DFT results

## hexagonal La<sub>3</sub>RhIn<sub>3</sub>Sn<sub>2</sub> (P-62m, hexagonal)
DFT-PBEsol results
calculated VBM–CBM gap: 0.0 eV

## trigonal Pt<sub>2</sub>NiTe<sub>6</sub> (P-31m, trigonal)
HSEsol results
calculated VBM–CBM gap: 0.0 eV

## monoclinic TaS<sub>5</sub> (P2<sub>1</sub>/m, monoclinic)
r2SCAN+D3(BJ) results
calculated VBM–CBM gap: 0.0 eV

## orthorhombic LaBiO<sub>3</sub> (Pnma, orthorhombic), (100) facet, 12.9 Å film
DFT-HSE06 results
calculated VBM–CBM gap: 3.4 eV

## cubic MgScGa (F-43m, cubic)
GW (G0W0 from r2SCAN) results
remark: doubtful: the gap is so narrow that the bands may be crossed or inverted
calculated VBM–CBM gap: 0.1 eV

## orthorhombic Ag<sub>2</sub>CdGeSe<sub>2</sub>Te<sub>2</sub> (Fmm2, orthorhombic)
HISS+SOC results
calculated VBM–CBM gap: 0.6 eV

## cubic V<sub>3</sub>Ir (Fm-3m, cubic), (110) facet, 6.3 Å film
DFT-r2SCAN results
calculated VBM–CBM gap: 0.0 eV
measured: bulk V3Ir (A15, Pm-3n): band gap 0 eV (a metal, no gap)

## tetragonal TiCoAgAl (P4mm, tetragonal), (110) facet, 16.1 Å film
SOGGA results
calculated VBM–CBM gap: 0.0 eV

## NbWMoSe6 (Cm), sheet, 1 layer
optB88-vdW results
calculated VBM–CBM gap: 0.0 eV

## orthorhombic Mg<sub>2</sub>PtPd<sub>3</sub> (Cmmm, orthorhombic), (100) facet, 8.0 Å film
optB88-vdW results
calculated VBM–CBM gap: 0.0 eV

## Y3RhGa3Sn2, (10-10) film, about 12 Å thick (on the ordered crystal's own axes), with Ge for the outermost Sn
HSE12s results
calculated VBM–CBM gap: 0.0 eV

## tetragonal RuPt (P4/nmm, tetragonal), (110) facet, 5.7 Å film
DFT-HSE06 results
calculated VBM–CBM gap: 0.0 eV